{"compound": "the reactant complex of the gas-phase oxidative addition Rh(CH2CHCH2)(CO) + SiHCl3 → RhH(CH2CHCH2)(SiCl3)(CO)", "system": "singlet", "method": "ωB97M-V//ωB97X-D3(BJ)", "remark": "not checked against measurements", "enthalpy minus the summed enthalpies of the isolated reactants, all at 298 K [kJ/mol]": -104.6}
{"compound": "the reactant complex of the gas-phase protolysis Ga(C2H5)2F + HF → Ga(C2H5)F2 + C2H6", "system": "singlet", "method": "r²SCAN-D4//ωB97X-D3(BJ)", "remark": "not checked against measurements", "enthalpy minus the summed enthalpies of the isolated reactants, all at 298 K [kJ/mol]": -57.9}
{"compound": "reactant complex of the gas-phase oxidative addition NbCp(CO)3 + SiH2Cl2 → NbH(SiHCl2)Cp(CO)3", "system": "singlet spin state", "method": "ωB97M-V//ωB97X-D3(BJ)", "remark": "not checked against measurements", "enthalpy minus the summed enthalpies of the isolated reactants, all at 298 K [kJ/mol]": -58.4}
{"compound": "pre-reaction complex of the gas-phase protolysis MoCl4 + H2O2 → Mo(OOH)Cl3 + HCl", "system": "spin multiplicity 3", "method": "PW6B95-D3(BJ)//ωB97X-D3(BJ)", "remark": "not checked against measurements", "enthalpy minus the summed enthalpies of the isolated reactants, all at 298 K [kJ/mol]": -54.0}
{"compound": "product adduct of the vapor-phase abstraction step Zn(CH3)2 + O → Zn(CH2)(CH3) + OH", "system": "spin multiplicity 3", "method": "PBE0-D3(BJ)//ωB97X-D3(BJ)", "remark": "not checked against measurements; a structure keeps a stray imaginary mode", "enthalpy minus the summed enthalpies of the isolated reactants, all at 298 K [kJ/mol]": -140.7}
{"compound": "exit-channel complex of the gas-phase InHCl2 + SiH4 → InH2Cl + SiH3Cl ligand exchange", "system": "singlet spin state", "method": "ωB97M-V//ωB97X-D3(BJ)", "remark": "not checked against measurements", "enthalpy minus the summed enthalpies of the isolated reactants, all at 298 K [kJ/mol]": -11.4}
{"compound": "reactant complex of the gas-phase abstraction Pt(MeCp)(CH3)3 + CF3 → Pt(cyclo[C(CH2)CHCHCHCH])(CH3)3 + CHF3", "system": "spin doublet", "method": "r²SCAN-D4//ωB97X-D3(BJ)", "remark": "not checked against measurements", "enthalpy minus the summed enthalpies of the isolated reactants, all at 298 K [kJ/mol]": -3.9}
{"compound": "reactant complex of the gas-phase protolysis Ir(EtCp)(CO)2 + HCl → IrCl(CO)2 + EtCpH", "system": "singlet; EtCpH: 1-ethylcyclopentadiene", "method": "r²SCAN-D4//ωB97X-D3(BJ)", "remark": "not checked against measurements", "enthalpy minus the summed enthalpies of the isolated reactants, all at 298 K [kJ/mol]": -31.9}
{"compound": "reactant complex of the gas-phase ligand exchange VOCl3 + Al(N(CH3)2)3 → VO(N(CH3)2)Cl2 + Al(N(CH3)2)2Cl", "system": "singlet spin state", "method": "PW6B95-D3(BJ)//ωB97X-D3(BJ)", "remark": "not checked against measurements", "enthalpy minus the summed enthalpies of the isolated reactants, all at 298 K [kJ/mol]": -75.2}
{"compound": "intermediate in the gas-phase exchange of ligands between NbBr5 and BCl3 to give NbBr4Cl and BBrCl2", "system": "on the singlet surface, new bonds made with the old ones still present", "method": "ωB97M-V//ωB97X-D3(BJ)", "remark": "not checked against measurements", "enthalpy minus the summed enthalpies of the isolated reactants, all at 298 K [kJ/mol]": 4.5}
{"compound": "Ti(CH3)Cl3···NH2 pre-reaction complex for gas-phase abstraction leading to Ti(CH2)Cl3 + NH3", "system": "spin doublet", "method": "PW6B95-D3(BJ)//ωB97X-D3(BJ)", "remark": "not checked against measurements", "enthalpy minus the summed enthalpies of the isolated reactants, all at 298 K [kJ/mol]": -67.6}
{"compound": "intermediate of the gas-phase ligand exchange Rh(EtCp)(chd) + AlCl3 → Rh(chd)Cl + Al(EtCp)Cl2", "system": "singlet, with both the old and the new bonds; chd: 1,3-cyclohexadiene", "method": "r²SCAN-D4//ωB97X-D3(BJ)", "remark": "not checked against measurements", "enthalpy minus the summed enthalpies of the isolated reactants, all at 298 K [kJ/mol]": -43.2}
{"compound": "pre-reaction complex of the gas-phase protolysis MoO2(CH3O)Cl + CH3OH → MoO2(CH3O)2 + HCl", "system": "singlet spin state", "method": "ωB97M-V//ωB97X-D3(BJ)", "remark": "not checked against measurements", "enthalpy minus the summed enthalpies of the isolated reactants, all at 298 K [kJ/mol]": -45.9}
{"compound": "product complex of the gas-phase protolysis Ni(CH2CHCH2)Cp + PH3 → Ni(CH2CHCH2)(PH2) + CpH", "system": "singlet spin state", "method": "r²SCAN-D4//ωB97X-D3(BJ)", "remark": "not checked against measurements", "enthalpy minus the summed enthalpies of the isolated reactants, all at 298 K [kJ/mol]": 17.3}
{"compound": "the reactant complex of the gas-phase protolysis Nb(OH)3Cl2 + H2O → Nb(OH)4Cl + HCl", "system": "singlet", "method": "ωB97M-V//ωB97X-D3(BJ)", "remark": "not checked against measurements", "enthalpy minus the summed enthalpies of the isolated reactants, all at 298 K [kJ/mol]": -59.8}
{"compound": "reactant complex of the gas-phase oxidative addition Ru(Me-amd)2(CO) + CH3CH2I → Ru(Me-amd)2(C2H5)I(CO)", "system": "singlet; Me-amd: N,N'-dimethylacetamidinate", "method": "r²SCAN-D4//ωB97X-D3(BJ)", "remark": "not checked against measurements", "enthalpy minus the summed enthalpies of the isolated reactants, all at 298 K [kJ/mol]": -65.1}
{"compound": "reactant-side complex (gas-phase insertion, PtCl2(CO)2 + GeH2 → Pt(GeH2Cl)Cl(CO)2)", "system": "singlet spin state", "method": "PBE0-D3(BJ)//ωB97X-D3(BJ)", "remark": "not checked against measurements", "enthalpy minus the summed enthalpies of the isolated reactants, all at 298 K [kJ/mol]": -73.0}
{"compound": "intermediate in the gas-phase exchange of ligands between RhCl(CO)2 and GeH4 to give RhH(CO)2 and GeH3Cl", "system": "S = 0, its only reacting bonds being the original Rh–Cl and the newly formed Rh–H", "method": "PBE0-D3(BJ)//ωB97X-D3(BJ)", "remark": "not checked against measurements", "enthalpy minus the summed enthalpies of the isolated reactants, all at 298 K [kJ/mol]": -74.4}
{"compound": "reactant complex of the gas-phase ligand exchange Pt(CH3)2(cod) + Al(C2H5)3 → Pt(C2H5)(CH3)(cod) + Al(C2H5)2(CH3)", "system": "singlet; cod: 1,5-cyclooctadiene", "method": "PBE0-D3(BJ)//ωB97X-D3(BJ)", "remark": "not checked against measurements", "enthalpy minus the summed enthalpies of the isolated reactants, all at 298 K [kJ/mol]": -46.7}
{"compound": "pre-reaction complex of the gas-phase protolysis WCl5 + H2O2 → W(OOH)Cl4 + HCl", "system": "spin doublet", "method": "PW6B95-D3(BJ)//ωB97X-D3(BJ)", "remark": "not checked against measurements; strong spin-orbit coupling is left out", "enthalpy minus the summed enthalpies of the isolated reactants, all at 298 K [kJ/mol]": -58.3}
{"compound": "product complex of the gas-phase protolysis Hf(N(CH3)2)4 + CH3CH(CH3)OH → Hf(CH3CH(CH3)O)(N(CH3)2)3 + HN(CH3)2", "system": "singlet spin state", "method": "PBE0-D3(BJ)//ωB97X-D3(BJ)", "remark": "not checked against measurements", "enthalpy minus the summed enthalpies of the isolated reactants, all at 298 K [kJ/mol]": -135.2}
{"compound": "pre-reactive complex for gas-phase ligand exchange between YCl3 and Zn(C2H5)2 to form Y(C2H5)Cl2 and Zn(C2H5)Cl", "system": "singlet spin state", "method": "ωB97M-V//ωB97X-D3(BJ)", "remark": "not checked against measurements", "enthalpy minus the summed enthalpies of the isolated reactants, all at 298 K [kJ/mol]": -109.4}
{"compound": "intermediate of the gas-phase reaction Hf(CH3O)(MeCp)2(CH3) + SiH(NH2)3 → HfH(MeCp)2(CH3) + Si(NH2)3(OCH3)", "system": "singlet, with both the old and the new bonds; second reactant: a molecular model of a hydride on nitride; surface modeled: silicon nitride", "method": "PBE0-D3(BJ)//ωB97X-D3(BJ)", "remark": "not checked against measurements", "enthalpy minus the summed enthalpies of the isolated reactants, all at 298 K [kJ/mol]": 6.3}
{"compound": "exit-channel complex of the gas-phase In(C2H5)F2 + Zn(C2H5)2 → In(C2H5)2F + Zn(C2H5)F ligand exchange", "system": "singlet spin state", "method": "PBE0-D3(BJ)//ωB97X-D3(BJ)", "remark": "not checked against measurements", "enthalpy minus the summed enthalpies of the isolated reactants, all at 298 K [kJ/mol]": -191.3}